First-principles data

Na3VO4 [Pmn21] was studied in r²SCANh (remark: without LO-TO splitting), where its highest phonon wavenumber at q = 0 (without LO–TO splitting) equals 863 cm-1.
Within r2SCAN meta-GGA, the (11-21) surface of Sc3CuGa2 [P-3m1] (remark: perhaps lowered by a distortion) is found to have a surface energy per unit area of 1.42 J m-2.
Within r2SCAN meta-GGA, Al3 Ge1 [Pm-3m] is found to have a magnetization M of 0.00 Bohr magnetons per atom.
Within r2SCAN meta-GGA, C6 Hf1 Nb5 [C2/m] is found to have an avg. imaginary dielectric constant from band-to-band transitions (800–2500 nm) of 19.5, an average 700–1350 nm optical absorption per particle volume for a small spherical nanoparticle in water of 7.6 μm² per μm³ and an average 400–700 nm optical absorption per particle volume for a small spherical nanoparticle in water of 18.8 μm² per μm³.
Ti2NbO6 [P42/mnm] was studied in r²SCAN, from the optical spectrum, where its free-carrier plasma frequency ωp equals 2.72 eV.
Within r²SCAN+rVV10, Cd2 Se1 Te1 [P-4m2] is found to have a density of 5.70 g/cm³, a decomposition energy (negative if stable) of 14 meV atom⁻¹ and an atomisation energy per atom of 2.56 eV per atom.
Within HSE06 hybrid DFT, InNbO4 [P2/c] is found to have a calculated Eg^dir of 4.95 eV.
Within r²SCAN with independent particles and HSE06's gap, at long wavelengths, Cu1 Np1 Te2 [P2_1/c] is found to have a static birefringence Δn (IPA) of 0.222 and a static refractive index in the independent-particle approximation of 3.57.